According to rev-vdW-DF2, S in place of one Si atom 5.0 Å below the Si/Ti-terminated TiSi(210) surface (axes b < c < a) has a height of S relative to the top atomic plane of the clean surface of -5.02 angstrom, a displacement Δr of S from its nominal lattice site of 0.15 angstrom, a shortest S–Ti distance of 2.43 angstrom, a shortest S–Si distance of 2.59 angstrom, a Bader net atomic charge Q(S) of -1.39 e and a greatest distance moved by a host atom of 0.12 angstrom.